Calculated properties

Within r2SCAN, wurtzstannite Cu₂GeMnSe₄ is found to have a splitting between the top valence band and the next same-spin band of 0.00 eV. Within r²SCAN+rVV10, CuFrPaS₃ in Cmcm is found to have a splitting between the top valence band and the next same-spin band of 0.00 eV. CaBiSc2O6 in R3 was studied in r2SCAN, where its splitting between the top valence band and the next same-spin band equals 1.05 eV. FeO₆SbSr₂ in P-1 was studied in r²SCAN+U, where its splitting between the top valence band and the next same-spin band equals 0.18 eV. TlAgPuCl6 in P-31c was studied in r²SCAN+rVV10, where its splitting between the top valence band and the next same-spin band equals 0.04 eV. Ba₈CuO₂₄W₃Y₄ in I4/mmm was studied in r2SCAN, where its splitting between the top valence band and the next same-spin band equals 0.53 eV. B₂F₈Pd in C2/m was studied in r²SCAN+rVV10, where its splitting between the top valence band and the next same-spin band equals 0.00 eV. Within r²SCAN+rVV10, Cl₆CsTcTl in P-31c is found to have a splitting between the top valence band and the next same-spin band of 0.00 eV. Within r²SCAN+U, MoO₆Sc₂V in R3 is found to have a splitting between the top valence band and the next same-spin band of 0.00 eV. Within r2SCAN, Ba3Cu2O5 in Immm is found to have a splitting between the top valence band and the next same-spin band of 0.00 eV. Within r2SCAN, Gd4TiO4Se4 in C2/m is found to have a splitting between the top valence band and the next same-spin band of 0.01 eV. Within r2SCAN, Ag2MnCr2S6 in C2/m is found to have a splitting between the top valence band and the next same-spin band of 0.05 eV.